Simulation summary

Task: estimate the r2SCAN result for KNiH3 (P63/mmc).
Answer: density 2.68 g/cm³, energy above competing phases -17 meV/atom and cohesive energy 2.77 eV/atom

Task: estimate the r2SCAN result for BaSe2O5 (barium diselenite) (P21/c).
Answer: density 4.74 g/cm³, energy above competing phases -35 meV/atom and cohesive energy 4.25 eV/atom

Q: What does r²SCAN+U+rVV10 give for SrTe2 (I4/mcm)?
A: The density is 5.51 g/cm³ and the energy above competing phases is 13 meV/atom.

Task: estimate the r2SCAN result for MnCu2Ag (Fm-3m).
Answer: density 8.68 g/cm³, energy above competing phases 120 meV/atom, cohesive energy 3.40 eV/atom and states at Fermi level 0.32 per eV per atom